DFT results

α-Ge3N4, neutral Ge-site vacancy (site 2 of 2), 28-atom cell by r2SCAN (remark: doubtful) => largest single-site spin moment (m_max) 0.654 μB